According to PET-OMat-S (machine-learned potential), Lu6Se5 in C2/m (-0.8% biaxial strain in the (001) plane) has a cell volume per atom of 23 Å^3/atom.
According to PET-OMat-S (machine-learned potential), ordered Sn0.5Si1.5GeC in #8 (pressure: 6 GPa) has a cell volume per atom of 16 Å^3/atom.